DFT results

solution-phase reaction H$_3$PO$_4$ + Al(OH)$_2$(NH$_2$)(H$_2$O) → NH$_3$ + P(O)(OH)$_2$(OAl(OH)$_2$(H$_2$O)) with water as the solvent, solutes in molecular (undissociated) form, 1 M in pure water, implicit solvation only
functional: PBE0-D3(BJ)/SMD//B3LYP-D4
remark: checked against only a few measurements
reaction free energy at 25 °C: -11.6 kJ mol⁻¹

the aqueous reaction S(O)2(OH)(OOH) + H14Si9 (SMILES [SiH2]1[SiH]2[SiH2][SiH]3[SiH2][SiH]1[SiH2][SiH]3[SiH2]2) → H2SO4 + H14OSi9 (SMILES O[Si]12[SiH2][SiH]3[SiH2][SiH]([SiH2][SiH]1[SiH2]3)[SiH2]2), undissociated molecules at 1 mol/L in pure water, no explicit solvent
functional: PBE0-D3(BJ)/SMD//B3LYP-D4
remark: checked against only a few measurements
reaction free energy at 25 °C: -411.1 kJ mol⁻¹